DFT results

| compound | symmetry | system | method | remark | result |
|---|---|---|---|---|---|
| 1T-HfS2 | P-3m1 | Bi on S's site | HSE06 hybrid DFT | a charge may not be stable; not checked against measurements | zero-phonon transition energy for hole capture by the q = -1 defect 1.35 eV; lattice reorganization energy λ (h⁺ capture, initial q = -1) 0.41 eV; mean phonon energy E_ph for capture of a hole by the -1 charge state 23 meV; Huang–Rhys factor (lower bound) for hole capture in the -1 charge state 17.6; classical activation energy for non-radiative capture of a hole by the defect with charge -1 0.54 eV; emission peak energy for radiative hole capture in charge state -1 0.94 eV |
| ordered ZnSe0.25S0.75 | P-43m | phosphorus incorporated on the sulfur sublattice, alloy with an ordered atomic arrangement | DD-RSH-CAM | this method missed its lab check on levels | zero-phonon line energy E_ZPL for capture of an electron by the defect with charge 0 2.52 eV; d_FC (electron capture, initial charge state 0) 0.53 eV; average phonon energy ⟨ħω⟩ for electron trapping at a defect of charge 0 27 meV; Huang–Rhys factor S (lower bound, electron capture, q = 0) 19.5; classical barrier for electron capture by multiphonon emission at a center of charge 0 1.84 eV; photoluminescence peak energy for radiative recombination of a conduction-band electron with the defect in charge state 0 1.98 eV |